Calculated properties

Q: What does HSE06 hybrid DFT give for the vacancy-C pair (V_Si–C_Si) in 4H-SiC (Si_h–Si_k site pair, M(q = -2) = 2 μ_B, M(q = -3) = 1 μ_B) (remark: the spin is unsure; such values missed their lab check)?
A: The Franck–Condon shift dFC in charge state -2, from the geometry of charge state -3 is 0.32 eV, the Huang-Rhys parameter for charge state -2, from the relaxed geometry of charge state -3 is 4.3, the effective phonon energy at charge -2, -2/-3 configuration coordinate is 66 meV, the Franck–Condon shift dFC in charge state -3, from the geometry of charge state -2 is 0.35 eV, the Huang-Rhys parameter for charge state -3, from the relaxed geometry of charge state -2 is 4.5 and the effective phonon energy at charge -3, -2/-3 configuration coordinate is 71 meV.

Task: estimate the HSE06 hybrid DFT result for a substitutional C impurity at the O site (C_O) in ferroelectric orthorhombic HfO2 (oxygen site having 4 hafnium neighbours, mean distance 2.18 Å, excess of spin-up over spin-down worth 0 μB at charge +2 and 1 μB at charge +1, charge +2 relaxed to a metastable form) (remark: such values missed their lab check).
Answer: Franck–Condon shift dFC in charge state +2, from the geometry of charge state +1 1.37 eV, Huang-Rhys parameter for charge state +2, from the relaxed geometry of charge state +1 43, effective phonon energy at charge +2, +2/+1 configuration coordinate 27 meV, Franck–Condon shift dFC in charge state +1, from the geometry of charge state +2 1.44 eV, Huang-Rhys parameter for charge state +1, from the relaxed geometry of charge state +2 43 and effective phonon energy at charge +1, +2/+1 configuration coordinate 29 meV

Q: What does DD-r2SCAN give for Se on Si's site next to Te on Si's site in diamond cubic Si (Fd-3m) (net spin 0 μB at charge +2 and 1 μB at charge +1) (remark: such values missed their lab check)?
A: The Franck–Condon shift dFC in charge state +2, from the geometry of charge state +1 is 0.04 eV, the Huang-Rhys parameter for charge state +2, from the relaxed geometry of charge state +1 is 2.1, the effective phonon energy at charge +2, +2/+1 configuration coordinate is 19 meV, the Franck–Condon shift dFC in charge state +1, from the geometry of charge state +2 is 0.04 eV, the Huang-Rhys parameter for charge state +1, from the relaxed geometry of charge state +2 is 2.0 and the effective phonon energy at charge +1, +2/+1 configuration coordinate is 19 meV.